CaMgSn2Al (I-4m2) by HSE06 hybrid DFT (remark: doubtful: it includes the strain energy of another functional's geometry) → formation energy -0.3 eV/atom
HfV2WO10 (P4), at 10 GPa by SCAN → volume 11 Å³/atom
cubic Hf3N4, under biaxial strain of +3% in the (110) plane by rMS-RPBEl → calculated direct band gap 1.066 eV; vs experimental value: unstrained Hf3N4 (cubic Th3P4 type, I-43d): band gap = 1.8 eV (nearly direct; spectroscopy combined with theory, soft X-ray spectroscopy)
ordered Zr3Al0.5Ga0.5N (#38) by MS1 → DOS within ~0.2 eV of EF 0.549 states/eV per atom
Zr2Sn (#129), lattice fixed to that of Zr2Ge by TM → DOS within ~0.2 eV of EF 0.601 states/eV per atom
NbCo8 (I4/mmm) by r2SCAN meta-GGA → formation energy 0.0 eV/atom
K3Mg2F7 (I4/mmm), -3% biaxial strain in the (001) plane, other dimensions held by HSE06+BSE → Eb (lowest direct exciton) 1.990 eV, lowest bright exciton energy 7.680 eV, 589 nm refractive index with excitonic contributions included 1.477
Pb3Sn2CdTe6 (C2/m), at 1.5 GPa by MACE-MPA-0 (machine-learned potential) → volume 32 Å³/atom
U2Cu2In (#127) by HSE06 hybrid DFT (remark: not the ground state) → net magnetic moment μ 1.3 Bohr magnetons per atom
SnZnSi2O6 (#146) by DFT-LDA → calculated direct band gap 2.953 eV
Sc2SbTe (#59) by optB88-vdW → calculated band gap 0.0 eV
Ca2SnZnO4 (#10), under 16 GPa by r2SCAN meta-GGA → unit-cell parameter a 5.778 Å, cell length b 3.284 Å, lattice constant c 5.462 Å, density 5.569 g/cm^3, average nearest-neighbor distance 2.215 Å, average Ca-site bond length (6 nearest neighbors) 2.320 Å
AuCl3 (P21/c), at 0.5 GPa by evGW0@r2SCAN → calculated direct band gap 3.546 eV
ZnAs2Te (R3m), -0.5% biaxial strain in the (0001) plane by r2SCAN+D3(BJ) (remark: doubtful) → conduction-band effective mass 0.34 m0
Rh4Fe (#166) by PET-OMat-S (machine-learned potential) → C44 100.7 GPa, polycrystalline Poisson's ratio ν (Hill average) 0.220, polycrystalline P-wave velocity 5.425 km s⁻¹, isotropic aggregate VS 3.250 km s⁻¹, θD^el 447.6 K
Cd4Zn4Se7Te (P3m1), +6.75% shear strain between [11-20] and [0001] by Stillinger-Weber (force field) → strain-induced change in total energy 8.611 meV atom⁻¹, shearing stress 1.648 GPa